Q: What does PET-MAD-S 1.6 (machine-learned potential) give for Ir3PtAl4 (space group P4/mmm)?
A: The incompressibility is 191 GPa.